1. ZnPbHg2S2Te2 [P3m1], 3 + 3 superlattice: PET-MAD-S 1.6 (machine-learned potential) ΔHf -0.34 eV per atom
2. PtO2, sheet, two layers, parallel, O over a deeper O: LDA ionization potential 6.96 eV
3. AlZnFe2Co4 [P4/mmm, #123], superlattice, 1/1 stacking: SevenNet-0 (machine-learned potential) elastic stiffness constant C44 101.5 GPa
4. chalcopyrite copper aluminum selenide: PET-MAD-S 1.6 (machine-learned potential) ΔHf -0.76 eV per atom
5. InSbSeTe2, 2D sheet, double layer, interlayer rotation 180°, Te at the Se top site: LDA (remark: doubtful) ionization potential 5.53 eV
6. YFeCuNi3 [P-6m2, #187]: r2SCAN total magnetic moment per atom 0.62 Bohr magnetons per atom
7. Hf2PtGa [Pmmm, #47]: r2SCAN unit-cell edge length a 3.128 angstrom, lattice parameter b 3.884 angstrom, cell parameter along the c axis 5.882 angstrom, crystal density 14.45 g cm⁻³, mean nearest-neighbour distance 2.892 angstrom, average distance from Ga to its 12 nearest neighbors 2.946 angstrom
8. ZrNbHfCN2 [P4/mmm, #123], superlattice, 1/1 stacking: PET-OMat-S (machine-learned potential) Voigt–Reuss–Hill shear modulus 146.8 GPa, polycrystalline Young's modulus (Hill) 368.3 GPa
9. Cd3HgSeSTe2 [P3m1, #156], superlattice, 2/2 stacking: LDA volume 29.8 Å³/atom
10. In2AlGaAs2P2 [Pmm2, #25], superlattice, 1/1 stacking: PBEsol crystal density 4.656 g cm⁻³, mean nearest-neighbour distance 2.450 angstrom, unit-cell edge length a 4.062 angstrom, lattice parameter b 4.089 angstrom, cell parameter along the c axis 11.55 angstrom, average distance from Al to its 4 nearest neighbors 2.429 angstrom
11. Ta2MoWN4 [P-6m2, #187], superlattice, 1/1 stacking: r2SCAN computed Eg 0.00 eV
12. ZrSnGeSiO8 [Pm], 1 + 1 superlattice: SevenNet-0 (machine-learned potential) Voigt–Reuss–Hill shear modulus 99.08 GPa, polycrystalline Young's modulus (Hill) 257.2 GPa, frequency of the highest optical mode at Γ in the computed cell 836.3 cm⁻¹
13. NaLaSn2O6 [P4/mmm, #123]: PBEsol volume 13.2 Å³/atom
14. calcium dihydride (CaH2) [Fm-3m, #225]: PBEsol ΔHf -0.58 eV per atom; vs measured: CaH2 (Pnma): formation enthalpy -0.627 eV/atom (single crystal, 298 K)
15. CsKAl2F8 [P-4m2, #115], superlattice, 2/2 stacking: PBEsol reciprocal of the direction-averaged inverse hole effective mass 5.132 mₑ
16. PdNiGeSi [Pm, #6]: PET-OMat-S (machine-learned potential) incompressibility 135 GPa
17. Zn2TeSe [P3m1, #156]: LDA volume 24.0 Å³/atom
18. TiCrN2 [P4/mmm]: LDA total magnetic moment per atom 0.62 Bohr magnetons per atom
19. boron antimonide (BSb), 2D sheet: rev-vdW-DF2 unit-cell edge length a 3.721 angstrom, mean nearest-neighbour distance 2.148 angstrom, separation of the outermost nuclei along the surface normal 0.000 angstrom
20. CoNiTa4 [P4/mmm, #123], superlattice, 1/1 stacking: SevenNet-0 (machine-learned potential) Voigt–Reuss–Hill shear modulus 20.03 GPa, polycrystalline Young's modulus (Hill) 57.91 GPa
21. FePdNiPt [P4/mmm], 2 + 2 superlattice: PBEsol volume 13.1 Å³/atom
22. CdHg2Zn3Se3S3 [Cm, #8], superlattice, 1/1 stacking: mBJ effective mass of electrons 0.17 mₑ
23. Cd2ZnSe2Te [Imm2, #44]: SevenNet-0 (machine-learned potential) ΔHf -0.59 eV per atom
24. Cd2Hg2SeSTe2 [Pmm2, #25], superlattice, 2/2 stacking: PBEsol volume 30.5 Å³/atom